GaN, Mo interstitial, net spin 2 μB at charge +4 and 3 μB at charge +3, in a metastable form at charge +4 by HSE06 (remark: such values missed their lab check) => relaxation energy (charge +4, from the geometry of charge +3) 0.74 eV, Huang Rhys factor (charge +4, from the geometry of charge +3) 21, effective phonon energy (charge +4, along the +4/+3 configuration coordinate) 30 meV, relaxation energy (charge +3, from the geometry of charge +4) 0.88 eV, Huang Rhys factor (charge +3, from the geometry of charge +4) 25, effective phonon energy (charge +3, along the +4/+3 configuration coordinate) 31 meV
monoclinic HfO2 (P21/c), F on O's site next to a vacancy of O, on the O site with 3 Hf neighbours at a mean 2.08 Å and the O site with 3 Hf neighbours at a mean 2.08 Å, net spin 1 μB at charge +2 and 0 μB at charge +1, in a metastable form at charge +1 by HISS (remark: the pair isn't bound at some charges; such values missed their lab check) => relaxation energy (charge +2, from the geometry of charge +1) 1.17 eV, Huang Rhys factor (charge +2, from the geometry of charge +1) 38, effective phonon energy (charge +2, along the +2/+1 configuration coordinate) 25 meV, relaxation energy (charge +1, from the geometry of charge +2) 1.09 eV, Huang Rhys factor (charge +1, from the geometry of charge +2) 37, effective phonon energy (charge +1, along the +2/+1 configuration coordinate) 24 meV
alpha-quartz SiO2, Si-site As, net spin 0 μB at charge +1 and 1 μB at charge 0 by r2SCAN (remark: one charge is never the lowest (negative U); such values missed their lab check) => relaxation energy (charge +1, from the geometry of charge 0) 2.64 eV, Huang Rhys factor (charge +1, from the geometry of charge 0) 79, effective phonon energy (charge +1, along the +1/0 configuration coordinate) 30 meV, relaxation energy (charge 0, from the geometry of charge +1) 2.31 eV, Huang Rhys factor (charge 0, from the geometry of charge +1) 61, effective phonon energy (charge 0, along the +1/0 configuration coordinate) 34 meV
beta-Si3N4 (P63/m), Si-site Mg, net spin 1 μB at charge -1 and 0 μB at charge -2 by DD-r2SCAN (remark: such values missed their lab check) => relaxation energy (charge -1, from the geometry of charge -2) 0.89 eV, Huang Rhys factor (charge -1, from the geometry of charge -2) 11, effective phonon energy (charge -1, along the -1/-2 configuration coordinate) 69 meV, relaxation energy (charge -2, from the geometry of charge -1) 1.01 eV, Huang Rhys factor (charge -2, from the geometry of charge -1) 12, effective phonon energy (charge -2, along the -1/-2 configuration coordinate) 79 meV
diamond cubic Si (Fd-3m), interstitial Ir, net spin 1 μB at charge 0 and 0 μB at charge -1 by DD-r2SCAN (remark: such values missed their lab check) => relaxation energy (charge 0, from the geometry of charge -1) 0.18 eV, Huang Rhys factor (charge 0, from the geometry of charge -1) 17, effective phonon energy (charge 0, along the 0/-1 configuration coordinate) 11 meV, relaxation energy (charge -1, from the geometry of charge 0) 0.19 eV, Huang Rhys factor (charge -1, from the geometry of charge 0) 18, effective phonon energy (charge -1, along the 0/-1 configuration coordinate) 10 meV
sapphire (Al2O3), O vacancy defect, net spin 1 μB at charge +1 and 0 μB at charge 0 by HISS (remark: such values missed their lab check) => relaxation energy (charge +1, from the geometry of charge 0) 1.79 eV, Huang Rhys factor (charge +1, from the geometry of charge 0) 28, effective phonon energy (charge +1, along the +1/0 configuration coordinate) 57 meV, relaxation energy (charge 0, from the geometry of charge +1) 1.70 eV, Huang Rhys factor (charge 0, from the geometry of charge +1) 27, effective phonon energy (charge 0, along the +1/0 configuration coordinate) 55 meV
4H-SiC, C interstitial, net spin 0 μB at charge +2 and 1 μB at charge +1 by r2SCAN (remark: such values missed their lab check) => relaxation energy (charge +2, from the geometry of charge +1) 0.48 eV, Huang Rhys factor (charge +2, from the geometry of charge +1) 7.5, effective phonon energy (charge +2, along the +2/+1 configuration coordinate) 58 meV, relaxation energy (charge +1, from the geometry of charge +2) 0.46 eV, Huang Rhys factor (charge +1, from the geometry of charge +2) 6.9, effective phonon energy (charge +1, along the +2/+1 configuration coordinate) 60 meV
InGaZnO4 (P2/m), interstitial H next to interstitial O, with its cations ordered, net spin 1 μB at charge +2 and 0 μB at charge +1, in a metastable form at charge +1 by HISS (remark: the pair isn't bound at some charges; such values missed their lab check) => relaxation energy (charge +2, from the geometry of charge +1) 1.54 eV, relaxation energy (charge +1, from the geometry of charge +2) 1.72 eV